Ni7 O8 (Fm-3m)
functional: HSE06
formation energy: -1.4 eV/atom

Fe1 Ga2 Mn1 Th1 (I-4m2)
functional: r2SCAN
formation energy: -0.3 eV/atom